PBEsol gives orthorhombic K2Li4BiSb in Pmm2, orthorhombic (-1.5% uniaxial strain along [001]) a lowest optical-branch frequency at the BZ center (negative for an imaginary mode) of 62.67 cm⁻¹. HSE06 predicts that tetragonal Cu2AuZn3 in P4/mmm, tetragonal has a lowest optical-branch frequency at the BZ center (negative for an imaginary mode) of 69.85 cm⁻¹. r²SCAN gives tetragonal Ti2VSi2 in P4/mbm, tetragonal (+1% uniaxial strain along [110], other dimensions held) a lowest optical-branch frequency at the BZ center (negative for an imaginary mode) of 147.2 cm⁻¹. PET-OMat-S+D3(BJ) (machine-learned potential) gives rhombohedral Al2PbBr6 in R3, rhombohedral (on the lattice of Ga2PbBr6) a lowest optical-branch frequency at the BZ center (negative for an imaginary mode) of 25.90 cm⁻¹.